DFT results

Zr2O (Pnnm)
functional: GGA-PBEsol
electron-phonon coupling constant λ: 0.342
electrons' mean free path at 300 K: 5.667 nm

V3Ru (Pm-3n)
functional: r²SCAN
electron-phonon coupling constant λ: 0.529
electrons' mean free path at 300 K: 3.368 nm

LaScNiCu (Amm2)
functional: r²SCAN
electron-phonon coupling constant λ: 0.571
electrons' mean free path at 300 K: 2.988 nm

NbTi3Si2Ge2 (Pm)
functional: r²SCAN
electron-phonon coupling constant λ: 0.363
electrons' mean free path at 300 K: 5.352 nm

LaIr (Cmcm)
functional: r²SCAN
remark: doubtful
electron-phonon coupling constant λ: 0.137
electrons' mean free path at 300 K: 17.97 nm

HfRh2Zn (Fm-3m), on the lattice of HfAu2Zn
functional: GGA-PBEsol
electron-phonon coupling constant λ: 0.201
electrons' mean free path at 300 K: 14.09 nm

Rh2CuGa (Fm-3m), on the lattice of Rh2CuSn
functional: r²SCAN
electron-phonon coupling constant λ: 0.303
electrons' mean free path at 300 K: 9.256 nm

Mo2IrNi (Pmm2)
functional: r²SCAN
electron-phonon coupling constant λ: 0.421
electrons' mean free path at 300 K: 5.584 nm

LiSc2In (Cmcm)
functional: r²SCAN
remark: doubtful
electron-phonon coupling constant λ: 0.281
electrons' mean free path at 300 K: 4.881 nm

W2NiPt (Pmmm), on the lattice of W2RuPt
functional: GGA-PBEsol
electron-phonon coupling constant λ: 0.769
electrons' mean free path at 300 K: 3.897 nm

YCu5 (F-43m)
functional: GGA-PBEsol
electron-phonon coupling constant λ: 0.321
electrons' mean free path at 300 K: 6.429 nm

Au2Cu2In (C2/m)
functional: r²SCAN
electron-phonon coupling constant λ: 0.440
electrons' mean free path at 300 K: 11.74 nm